First-principles data

Compound & Case & Method & Remark & Log10 of the uptake rate on Co(0001) over that on SiO2 (150 °C) & Log10 of the uptake rate on Co(0001) over that on SiO2 (250 °C) & Log10 of the uptake rate on Co(0001) over that on SiO2 (350 °C) \\
\hline
bare Co(0001) as against amorphous SiO₂ with 4.1 × 10¹⁴ OH/cm² & initial uptake of bis(cyclopentadienyl)cobalt after the inhibitor acetylacetone (enol) (100 Pa; a layer with a one-molecule gap in each cell wherever it stays), 10 Pa precursor partial pressure & transition-state theory on rev-vdW-DF2//r²SCAN+rVV10 (no better than guessing on published processes) & this method missed its lab check on sticking probabilities; first steps on ideal surfaces, not a film's selectivity; one patch of a glass that a learned potential made; the slab has a lower form; this approach missed its lab check on selectivity; uptake on Co(0001) may be too high & 11.5 & 9.1 & 7.3 \\